First-principles data

Compound; System; Functional; Remark; Mean chain tilt from the substrate normal [°]
bare RuAl(110); ordered monolayer of the alkyne C14H26 (R-C≡CH → RCC* + ½ H2, R = dodecyl), 3.19 molecules per nm², 2 per cell; rev-vdW-DF2; "this kind of calculation missed its lab check; r2SCAN+rVV10's magnetism here may be an artefact; such tilts were far too large"; 56
bare MgO(100); ordered monolayer of the thiol C12H26S (R-SH → RS* + H*, R = dodecyl, H* on a surface anion), 3.25 molecules per nm², 2 per cell; rev-vdW-DF2; "this kind of calculation missed its lab check; such tilts were far too large; protons moved, so the layer isn't quite the equation's product"; 56
Ta(110) (clean surface); ordered monolayer of the alkyne C6H10 (R-C≡CH → RCC* + ½ H2, R = butyl), surface density 3.72 molecules per nm², 2 in each cell; rev-vdW-DF2; "this kind of calculation missed its lab check; such tilts were far too large"; 48
clean h-La2O3(0001) surface; ordered monolayer of the amine C12H27N (R-NH2 → RNH2*, R = dodecyl), surface density 2.99 molecules per nm², 2 in each cell; rev-vdW-DF2; "this kind of calculation missed its lab check; such tilts were far too large"; 59.5
adsorbate-free rutile-type TiO2(110); ordered monolayer of the carboxylic acid C7H6O2 (R-COOH → RCOO* + H*, R = phenyl, H* on a surface anion), surface density 5.23 molecules per nm², 2 in each cell; rev-vdW-DF2; "this kind of calculation missed its lab check; sensitive to the slab's thickness; such tilts were far too large; not every molecule is bonded to the surface; protons moved, so the layer isn't quite the equation's product"; 1